crystal; symmetry; theory; result
MgHfAgIn; P4mm; r2SCAN; "indium 5p occupation number per atom 2.6; In 5p-band center vs. EF (occupied states) -3.07 eV"
Ba7As4O; C2/m; r²SCAN+rVV10; compression modulus 30 GPa
CuVO3; Im-3; r2SCAN; spin polarisation at the Fermi level -100 %
Zr3Sn2; P4/mbm; r2SCAN; "reflectivity (450 nm) 45 %; reflectivity (550 nm) 45 %; reflectivity (633 nm) 50 %; reflectivity (650 nm) 49 %"